- CoMo [No. 221]: SCAN (remark: not the ground state) density of states within about 0.2 eV of the Fermi energy 0.811 states/eV per atom, DOS spin polarization near E$_{F}$ 11.22 %, highest spin moment of any atom 1.821 μ_B
- RuPt2Al4 [R-3m], +1% uniaxial strain along [0001]: LDA density of states within about 0.2 eV of the Fermi energy 0.261 states/eV per atom
- AlPd [No. 198], +1.5% shear strain between [110] and [001]: MS-PBEl density of states within about 0.2 eV of the Fermi energy 0.260 states/eV per atom
- Ag2Cu2InSn [I4mm], on the lattice of Pd2Cu2InSn: LDA density of states within about 0.2 eV of the Fermi energy 0.298 states/eV per atom
- C49-Si$_{2}$Ti, +4.5% uniaxial strain along [001]: r²SCAN density of states within about 0.2 eV of the Fermi energy 0.263 states/eV per atom, strain energy per atom 23.98 meV/atom, uniaxial stress σ (positive in tension) 11.78 GPa
- Co$_{2}$MgP$_{2}$ [No. 139]: r²SCAN+rVV10 density of states within about 0.2 eV of the Fermi energy 0.468 states/eV per atom
- Hf$_{2}$PtV [No. 123]: r²SCAN density of states within about 0.2 eV of the Fermi energy 0.980 states/eV per atom, average band velocity magnitude at E$_{F}$ 3.748 10⁵ m/s, ħω_p (directional average) 5.092 eV, basal-plane Drude plasma energy ħω_p 5.573 eV, intraband plasma frequency ω$_{p}$ (E ∥ c) 3.957 eV, mean ρ$_{0}$ × λ over crystal directions 8.462 10⁻¹⁶ Ω m²
- Ag$_{3}$Pt [No. 221], -1% biaxial strain in the (111) plane: LDA (VWN) density of states within about 0.2 eV of the Fermi energy 0.328 states/eV per atom, average band velocity magnitude at E$_{F}$ 8.535 10⁵ m/s
- HfIn$_{3}$N$_{4}$ [No. 221], +1.6% biaxial strain in the (110) plane: rVV10 density of states within about 0.2 eV of the Fermi energy 0.276 states/eV per atom, strain energy per atom 4.982 meV/atom, average in-plane stress (σ$_{xx}$ + σ$_{yy}$)/2 (tensile > 0) 3.891 GPa
- Fe$_{2}$Mn$_{2}$PdPt [No. 10], on the lattice of Mn2Fe2PdNi: PBEsol+SOC density of states within about 0.2 eV of the Fermi energy 1.046 states/eV per atom, highest spin moment of any atom 3.150 μ_B, maximum on-site orbital magnetic moment (absolute value) 0.054 μ_B
- Pb$_{3}$Si$_{2}$ [No. 166]: TM density of states within about 0.2 eV of the Fermi energy 0.165 states/eV per atom
- Ti2WSi2 [P4/mbm]: LDA density of states within about 0.2 eV of the Fermi energy 0.402 states/eV per atom
- Sc4As3Se [Cmmm], on the lattice of Sc4As3S: HSE06 density of states within about 0.2 eV of the Fermi energy 0.189 states/eV per atom
- AgYZn$_{4}$ [No. 216], on the lattice of YPd4Ag: LDA density of states within about 0.2 eV of the Fermi energy 0.540 states/eV per atom
- FeNb$_{5}$ [No. 123], +0.8% biaxial strain in the (001) plane: r²SCAN+rVV10 density of states within about 0.2 eV of the Fermi energy 1.033 states/eV per atom, DOS spin polarization near E$_{F}$ 9.06 %, highest spin moment of any atom 2.132 μ_B, strain energy per atom 1.600 meV/atom, average in-plane stress (σ$_{xx}$ + σ$_{yy}$)/2 (tensile > 0) 1.933 GPa
- AgAl$_{3}$CuIr [No. 10]: PBEsol+SOC density of states within about 0.2 eV of the Fermi energy 0.365 states/eV per atom